With PBEsol, we obtain for K$_2$IrO$_4$ (C2/m) a longitudinal speed of sound in a polycrystal of 4.392 km/s, a transverse speed of sound in a polycrystal of 2.447 km/s and an elastic Debye temperature of 332.7 K.
With PBEsol, we obtain for CoNi$_3$Cu$_2$ (Pmn2$_1$) a longitudinal speed of sound in a polycrystal of 5.766 km/s, a transverse speed of sound in a polycrystal of 2.889 km/s and an elastic Debye temperature of 437.9 K.
Calculations on InAl$_2$GaP$_3$Sb (Pm) with r2SCAN yield a longitudinal speed of sound in a polycrystal of 5.654 km/s, a transverse speed of sound in a polycrystal of 3.212 km/s and an elastic Debye temperature of 369.8 K.
With PBEsol, we obtain for Y6NiSiGe (P-6) a longitudinal speed of sound in a polycrystal of 4.408 km/s, a transverse speed of sound in a polycrystal of 2.284 km/s and an elastic Debye temperature of 264.6 K.
With LDA, we obtain for half-Heusler TiPtGe a longitudinal speed of sound in a polycrystal of 5.088 km/s, a transverse speed of sound in a polycrystal of 2.529 km/s and an elastic Debye temperature of 328.4 K.
With PBEsol, we obtain for Mg$_2$Y$_4$MnCrB$_2$ (I4/mmm) a longitudinal speed of sound in a polycrystal of 5.510 km/s, a transverse speed of sound in a polycrystal of 3.271 km/s and an elastic Debye temperature of 391.6 K.
With PBEsol, we obtain for La$_3$Pt$_3$InGaSn (Pm) a longitudinal speed of sound in a polycrystal of 3.822 km/s, a transverse speed of sound in a polycrystal of 1.953 km/s and an elastic Debye temperature of 231.0 K.
With PBEsol, we obtain for K$_2$Na$_2$Ag$_2$SbBi (Pm) a longitudinal speed of sound in a polycrystal of 2.698 km/s, a transverse speed of sound in a polycrystal of 1.411 km/s and an elastic Debye temperature of 150.8 K.
With HSE06, we obtain for Ca$_2$Pd$_2$Al$_4$SiGe (Amm2) a longitudinal speed of sound in a polycrystal of 6.021 km/s, a transverse speed of sound in a polycrystal of 3.506 km/s and an elastic Debye temperature of 435.7 K.
With GAM, we obtain for half-Heusler ZrRhSb a longitudinal speed of sound in a polycrystal of 5.033 km/s, a transverse speed of sound in a polycrystal of 2.770 km/s and an elastic Debye temperature of 332.6 K.
With MACE-MPA-0 (machine-learned potential), we obtain for In3Al2Ga2P2As5 (Cm) a longitudinal speed of sound in a polycrystal of 4.741 km/s, a transverse speed of sound in a polycrystal of 2.488 km/s and an elastic Debye temperature of 282.7 K.
With PET-OMAD-S+D3(BJ) (machine-learned potential), we obtain for BaCuAs (P2$_1$3) a longitudinal speed of sound in a polycrystal of 3.430 km/s, a transverse speed of sound in a polycrystal of 1.683 km/s and an elastic Debye temperature of 197.4 K.